Computed values

At the r2SCAN with HSE06's shift level, non-crystalline SbTe (atomic ratio Sb:Te = 57:43) (remark: a learned potential made the glass) shows an index of refraction at 1550 nm of 5.646.
According to r2SCAN with HSE06's shift, non-crystalline InSiTe (atomic ratio In:Si:Te = 19:38:43) (remark: a learned potential made the glass) has an index of refraction at 1550 nm of 4.082.
At the r2SCAN with HSE06's shift level, non-crystalline SnGeSe (atomic ratio Sn:Ge:Se = 10:16:74) (remark: a learned potential made the glass) shows an index of refraction at 1550 nm of 2.535.
According to r2SCAN with HSE06's shift, non-crystalline GeSiTe (atomic ratio Ge:Si:Te = 16:20:64) (remark: a learned potential made the glass) has an index of refraction at 1550 nm of 3.594.
At the r2SCAN with HSE06's shift level, non-crystalline AsSe (atomic ratio As:Se = 11:89) (remark: a learned potential made the glass) shows an index of refraction at 1550 nm of 2.704.
At the r2SCAN with HSE06's shift level, non-crystalline GeAsSbSe (atomic ratio Ge:As:Sb:Se = 23:18:18:41) (remark: a learned potential made the glass) shows an index of refraction at 1550 nm of 3.624.
At the r2SCAN with HSE06's shift level, non-crystalline GaSiSe (atomic ratio Ga:Si:Se = 17:12:71) (remark: a learned potential made the glass) shows an index of refraction at 1550 nm of 2.396.
At the r2SCAN with HSE06's shift level, non-crystalline GeSeS (atomic ratio Ge:Se:S = 5:16:79) (remark: a learned potential made the glass) shows an index of refraction at 1550 nm of 2.111.
According to r2SCAN with HSE06's shift, non-crystalline SnGeSeS (atomic ratio Sn:Ge:Se:S = 13:27:40:20) (remark: a learned potential made the glass) has an index of refraction at 1550 nm of 2.776.
According to r2SCAN with HSE06's shift, non-crystalline AsSeS (atomic ratio As:Se:S = 41:46:13) (remark: a learned potential made the glass) has an index of refraction at 1550 nm of 2.771.
At the r2SCAN with HSE06's shift level, non-crystalline AsTeS (atomic ratio As:Te:S = 7:38:55) (remark: a learned potential made the glass) shows an index of refraction at 1550 nm of 3.394.
At the r2SCAN with HSE06's shift level, non-crystalline GaInTe (atomic ratio Ga:In:Te = 8:7:85) (remark: a learned potential made the glass) shows an index of refraction at 1550 nm of 4.492.